DFT results

HSE06 run on KInGe2O6 in C2/c, (001) surface, 5.4 Å film finished: E_vac − E_CBM = 4.21 eV
mBEEF run on TiZnBaSe4 in #125, (101) face, t_film = 9.6 Å finished: E_vac − E_CBM = 3.77 eV
r2SCAN+D3(BJ) run on Al2SiSe in #122, (110) face, t_film = 4.0 Å finished: E_vac − E_CBM = 3.81 eV
HSE06 run on TiSrO3 in #11, (100) face, t_film = 5.4 Å finished: E_vac − E_CBM = 1.36 eV [measured: TiSrO3 (Pm-3m): electron affinity = 3.9 eV]